- polar orthorhombic hafnium oxide (space group Pca2₁, orthorhombic), Ta(Hf)-Y(Hf) complex, charge -1, spin 1/2, about C1 symmetry, nucleus: Hf with 7 O at 2.03 to 2.24 Å, 3.39 Å from the atom with the most spin: r²SCAN on HSE06 geometries (remark: the electron may be partly the host's own) Voronoi spin population of the atom 0.009 electrons
- 4H-silicon carbide, Sc(Si)-Cᵢ complex, 4H polytype, charge -2, spin 1/2, on the quasi-cubic site of Si, about Cs symmetry, nucleus: C with 4 Si at 1.86 to 1.94 Å, 2.69 Å from the atom with the most spin, mean of 2 alike: r²SCAN on HSE06 geometries Voronoi spin population of the atom 0.033 electrons
- cubic Y2O3 (space group Ia-3), F on O's site next to N on O's site, charge -1, spin 1/2, about C1 symmetry, nucleus: Y with 5 O at 2.23 to 2.36 Å and 1 F at 2.32 Å, with the most spin: hybrid DFT (HSE06) (remark: this charge is never the stable one) Voronoi spin population of the atom 0.145 electrons, s-projected spin magnetization within the atom's PAW sphere 0.008 electrons, spin-up minus spin-down p occupation in the atom's PAW sphere 0.025 electrons, integrated d spin density inside the atomic PAW sphere 0.069 electrons, f component of the site's PAW-sphere spin magnetisation 0.004 electrons
- monoclinic zirconia (space group P2₁/c, monoclinic), Nb(Zr)-Va(O) complex, charge +2, spin 1/2, on the O site with 3 Zr at a mean 2.09 Å, about C1 symmetry, nucleus: Nb with 6 O at 1.93 to 2.24 Å, part of the defect and with the most spin: DD-PBE0 on HSE06 geometries Voronoi spin population of the atom 0.680 electrons
- diamond-cubic germanium (space group Fd-3m, cubic), In(Ge)-N(Ge) complex, at the measured lattice, charge -1, spin 1/2, about C3v symmetry, nucleus: Ge with 4 Ge at 2.45 to 2.46 Å, 9.72 Å from the atom with the most spin, mean of 3 alike: r²SCAN on HSE06 geometries (remark: the cell is far too small for this state; sensitive to the k-mesh) Voronoi spin population of the atom 0.004 electrons
- ordered Hf₀.₅Zr₀.₅O₂ (space group Pc, monoclinic), Al(Zr)-W(Hf) complex, polar orthorhombic phase, Hf and Zr in alternate (001) planes, charge -2, spin 3/2, about C1 symmetry, nucleus: Hf with 7 O at 2.05 to 2.23 Å, 3.44 Å from the atom with the most spin: DD-PBE0 on HSE06 geometries Voronoi spin population of the atom 0.008 electrons
- diamond cubic silicon, Ge(Si)-Se(Si) complex, charge +1, spin 1/2, about C3v symmetry, nucleus: Si with 4 Si at 2.35 to 2.36 Å, 3.67 Å from the atom with the most spin, mean of 3 alike: hybrid DFT (HSE06) (remark: probably depends on the cell's size) Voronoi spin population of the atom 0.011 electrons, s-projected spin magnetization within the atom's PAW sphere 0.001 electrons, spin-up minus spin-down p occupation in the atom's PAW sphere 0.001 electrons, integrated d spin density inside the atomic PAW sphere 0.001 electrons
- tetragonal rutile tin dioxide, point defect Cd(Sn), charge -1, spin 1/2, about C2h symmetry, nucleus: Sn with 6 O at 2.01 to 2.08 Å, 3.63 Å from the atom with the most spin, mean of 4 alike: r²SCAN on HSE06 geometries Voronoi spin population of the atom 0.000 electrons
- 3C-gallium phosphide, point defect Mn(Ga), charge 0, spin 2, about C3v symmetry, nucleus: P with 3 Ga at 2.35 to 2.37 Å and 1 Mn at 2.42 Å, 2.42 Å from the atom with the most spin: PBEsol on HSE06 geometries Voronoi spin population of the atom -0.067 electrons
- zircon-type hafnium silicate, F(O)-Si(Hf) complex, charge +2, spin 1/2, about C1 symmetry, nucleus: F with 1 Si at 1.64 Å and 1 Hf at 2.47 Å, part of the defect, 2.82 Å from the atom with the most spin: PBEsol on HSE06 geometries Voronoi spin population of the atom -0.001 electrons
- zinc-blende gallium arsenide, Ga(As)-Hᵢ complex, charge 0, spin 1/2, about Cs symmetry, nucleus: Ga with 3 As at 2.43 to 2.45 Å, 1 Ga at 2.57 Å and 1 H at 2.74 Å, 2.57 Å from the atom with the most spin: r²SCAN on HSE06 geometries Voronoi spin population of the atom 0.191 electrons
- α-quartz silica, C(Si)-Kᵢ complex, charge 0, spin 1/2, about C1 symmetry, nucleus: Si with 4 O at 1.60 to 1.64 Å, 2.67 Å from the atom with the most spin: hybrid DFT (HSE06) Voronoi spin population of the atom 0.004 electrons, s-projected spin magnetization within the atom's PAW sphere 0.001 electrons, spin-up minus spin-down p occupation in the atom's PAW sphere 0.002 electrons, integrated d spin density inside the atomic PAW sphere 0.001 electrons
- zinc-blende Si₀.₅Ge₀.₅, Ga(Si)-Hᵢ complex, an ordered alloy, charge -1, spin 1/2, about Cs symmetry, nucleus: Si with 4 Ge at 2.39 to 2.40 Å, 8.23 Å from the atom with the most spin, mean of 2 alike: PBEsol on HSE06 geometries (remark: this charge is never the stable one; probably depends on the cell's size) Voronoi spin population of the atom 0.012 electrons
- sapphire (alumina), Y(Al)-Hᵢ complex, charge 0, spin 1/2, about C1 symmetry, nucleus: Al with 6 O at 1.87 to 1.97 Å and 1 H at 1.91 Å, 1.91 Å from the atom with the most spin: PBEsol on HSE06 geometries (remark: this charge is never the stable one) Voronoi spin population of the atom 0.007 electrons
- rutile titanium dioxide (space group P4₂/mnm, tetragonal), point defect W(Ti), charge 0, spin 1, about Cs symmetry, nucleus: Ti with 6 O at 1.88 to 2.01 Å, 2.89 Å from the atom with the most spin: PBEsol on HSE06 geometries Voronoi spin population of the atom 0.108 electrons
- β-silicon nitride, Hf(Si)-Si(N) complex, charge -2, spin 1/2, on the N site with 3 Si at a mean 1.74 Å, about C1 symmetry, nucleus: Hf with 4 N at 2.07 to 2.93 Å, part of the defect, 2.78 Å from the atom with the most spin: DD-PBE0 on HSE06 geometries Voronoi spin population of the atom 0.166 electrons